Calculated properties

Crystal	Space group	System	Functional	Remark	Result
Cr1 Cu4	I4/m, #87	-	SevenNet-l3i5 (machine-learned potential)	-	frequency of the lowest Γ-point optical mode (negative values denote imaginary frequencies) 131.0 cm^-1
Fe1 Ir1 Ta2 V4	Pm, #6	+1% [010] uniaxial strain	HSE06	-	theoretical bandgap energy 0.00 eV
Mo3 Sn2 V3	R-3, #148	-	HSE12	-	cell volume per atom 15.4 Å³ per atom
As2 Bi1 In1 Se2 Te4	Pm, #6	-	HSE06	-	theoretical direct gap Eg,dir 0.603 eV
Gd2CN2O2	P-3m1	-	DD-RSH-CAM	-	theoretical bandgap energy 5.83 eV
Br3 Cl1 Cs2 Ge1	Immm, #71	-	SCAN+rVV10	-	conduction-band effective mass 0.18 m_0
C1 Ga2 Hf6	P4/mmm, #123	-	r2SCAN	-	D_calc 12.19 g/cm3; mean distance to the closest neighbouring atom 2.582 Å; unit cell dimension a 4.413 Å; unit cell dimension c 8.551 Å; average distance from the Hf site to the atoms in its nearest-neighbour shell 2.893 Å
C6 Cr1 Nb2 Ta3	P3m1, #156	-1.5% [1-100] uniaxial strain	r2SCAN	-	density of electronic states g(E) within roughly 0.4 eV on either side of the Fermi level 0.305 states/eV per atom; spin polarisation of the electronic states near the Fermi level -0.44 %; largest atomic spin magnetic moment 2.154 Bohr magnetons
Zr4CrN5	R-3m	+3.6% uniaxial strain along [0001], other dimensions held	PBEsol	-	mean distance to the closest neighbouring atom 2.240 Å; shortest center-to-vertex distance in the N coordination polyhedron 2.140 Å; longest N–neighbour distance in the first coordination sphere 2.306 Å
C4H16Cl4FeN2	P21/c, #14	at p = 1.5 GPa	HISS	-	theoretical bandgap energy 5.12 eV
Hf2 S2 Se4 Ti1	P3m1, #156	at p = 0.5 GPa	rVV10	-	VRH shear modulus G 24.85 GPa; Hill Young's modulus EH 61.91 GPa; elastic tensor component C11 117.5 GPa; elastic tensor component C12 27.16 GPa; elastic tensor component C13 15.37 GPa; elastic tensor component C33 49.54 GPa
O1 Sc6	P-31m, #162	-	SevenNet-l3i5 (machine-learned potential)	-	formation energy from the elements -0.96 eV per atom
Br4 Sb4 Se3 Te1	P3m1, #156	-	r2SCAN+D4	-	conduction-band effective mass 0.32 m_0
Ag4 C1 O6 Si1	Pm, #6	-	r2SCAN	-	energy at which optical absorption first reaches 10 per micrometre 2.593 eV; spectral reflectance at 589 nm 17.15 %; real part of the complex refractive index at 589 nm 2.405; 589 nm extinction coefficient 0.137; real part of the complex refractive index at 193 nm 1.974; 193 nm extinction coefficient 0.896
Hf1 Si3 Ti2	P-1, #2	-	HSE06	doubtful: it includes the strain energy of another functional's geometry	configurational energy (C2 ordering taken as zero) -1.795 meV per atom
Ag2 Au3 Ca1 Mg1	C2, #5	-	PBEsol	doubtful	density of electronic states g(E) within roughly 0.2 eV on either side of the Fermi level 0.351 states/eV per atom